DFT results

Zr2Pt3PdSi4 [No. 115], neutral Zr self-interstitial, 40-site supercell by HSE06 → density of states within about 0.4 eV of the Fermi energy 0.320 states/eV per atom
WTiSi3C5 [No. 156] by r²SCAN-L → density of states within about 0.4 eV of the Fermi energy 0.304 states/eV per atom
Hf4Ta4Ga3Si [P2] by r2SCAN → density of states within about 0.4 eV of the Fermi energy 0.427 states/eV per atom, polycrystalline shear modulus in the Voigt-Reuss-Hill approximation 113.1 GPa, E_Hill 277.1 GPa, formation energy referenced to the Ima2 phases of HfTaGa and HfTaSi -4.898 meV per atom, ν_VRH 0.225, isotropic aggregate VP 4.940 km/s
BaIr4Ge6 [I-42m] by HSE06 → density of states within about 0.4 eV of the Fermi energy 0.172 states/eV per atom
Au7AgIn6Sn2 [Pmm2], neutral Ag-on-Sn antisite (next to 2 Ag and 5 Au), 32-atom cell by HSE06 → density of states within about 0.4 eV of the Fermi energy 0.273 states/eV per atom
Pd7Au2 [No. 162], neutral Au vacancy defect, 27-site supercell by r2SCAN → density of states within about 0.4 eV of the Fermi energy 1.441 states/eV per atom
Ca2Ni12P7 [No. 174], Ca-site Mg (15-fold site), 1 of 4 replaced by PBEsol → density of states within about 0.4 eV of the Fermi energy 0.539 states/eV per atom
hexagonal ZrO [P-62m], Ir substituting for Zr (6-fold site), 1 in 27 by r²SCAN+SOC → density of states within about 0.4 eV of the Fermi energy 0.136 states/eV per atom
Zr4MnRh3 [No. 123], Zr-site Hf (8-fold site), 1 of 16 replaced by PBEsol → density of states within about 0.4 eV of the Fermi energy 0.771 states/eV per atom
TiSi3TaC5 [No. 156], Ta-site W, 1 of 4 replaced by HISS → density of states within about 0.4 eV of the Fermi energy 0.123 states/eV per atom
HfNiAl5 [P4/mmm], Sc substituting for Hf, 1 in 4 by r2SCAN → density of states within about 0.4 eV of the Fermi energy 0.328 states/eV per atom
Ir2Rh2Zn2AlIn [No. 111] by LDA (remark: doubtful) → density of states within about 0.4 eV of the Fermi energy 0.350 states/eV per atom
Ca2PtAu [No. 225] by HISS → density of states within about 0.4 eV of the Fermi energy 0.368 states/eV per atom
AlB2-type scandium diboride, Sc-site Pb, with 12.5% lead by r²SCAN+SOC → density of states within about 0.4 eV of the Fermi energy 0.297 states/eV per atom
Mg3Y2 [P4/mmm], neutral Mg vacancy (site 3 of 4), 40-atom cell by r²SCAN+SOC → density of states within about 0.4 eV of the Fermi energy 0.823 states/eV per atom
NbV3O8 [No. 8], vanadium-site Fe (site 2 of 3), with 11.1% iron by PBEsol → density of states within about 0.4 eV of the Fermi energy 0.462 states/eV per atom, spin polarisation near the Fermi level 52.09 %, total spin moment ms of the cell 13.17 Bohr magnetons, maximum site-projected spin moment 3.283 Bohr magnetons
TaNb6In [No. 200], neutral Ta vacancy defect, 32-site supercell by r2SCAN → density of states within about 0.4 eV of the Fermi energy 1.035 states/eV per atom
Ti6RhCu [No. 69], Cu-site Ni, 1 of 4 replaced by r²SCAN+rVV10 → density of states within about 0.4 eV of the Fermi energy 1.000 states/eV per atom
plutonium trichloride (PuCl3) [No. 176], neutral Pu vacancy defect, 24-site supercell by r2SCAN (remark: doubtful) → density of states within about 0.4 eV of the Fermi energy 0.616 states/eV per atom, spin polarisation near the Fermi level 100 %
La2Rh4GaSn3 [No. 115], neutral Sn vacancy defect (5-fold site), 30-site supercell by r2SCAN → density of states within about 0.4 eV of the Fermi energy 0.633 states/eV per atom
Ag5BiTe6 [No. 12], neutral Bi-on-Te antisite defect (site 2 of 2), 36-site supercell by PBEsol → density of states within about 0.4 eV of the Fermi energy 0.477 states/eV per atom
Ca3Ni4In4 [No. 217] by LDA → density of states within about 0.4 eV of the Fermi energy 0.643 states/eV per atom
Hf3VCo4Si4 [No. 6] by r2SCAN → density of states within about 0.4 eV of the Fermi energy 0.652 states/eV per atom, formation energy referenced to the Pnma phases of HfCoSi and VCoSi 16.89 meV per atom
Ir5Au [No. 10] by vdW-DF-C09 → density of states within about 0.4 eV of the Fermi energy 1.232 states/eV per atom